Computed values

Compound & System & Theory & Remark & log10 of the stability constant at 25 °C \\
\hline
reaction [VO(H$_{2}$O)$_{5}$]²⁺ + C$_{6}$H$_{4}$O$_{2}$²⁻ ⇌ [VO(C$_{6}$H$_{4}$O$_{2}$)(H$_{2}$O)$_{3}$] + 2 H$_{2}$O in aqueous solution & ligand, in any protonation state: catecholate & ωB97M-V/C-PCM//B3LYP-D4 with no outer waters & the same calculation in ωB97M-V/SMD missed its lab check & 53.4 \\
complexation equilibrium [InI(H$_{2}$O)$_{5}$]²⁺ + I⁻ ⇌ [InI$_{2}$(H$_{2}$O)$_{4}$]⁺ + H$_{2}$O in water & - & LC-ωPBE-D3(BJ)/SMD//B3LYP-D4 with no outer waters & the same calculation in ωB97M-V/SMD missed its lab check; the method's mean absolute error on like measurements is 10.4 log units & 7.7 \\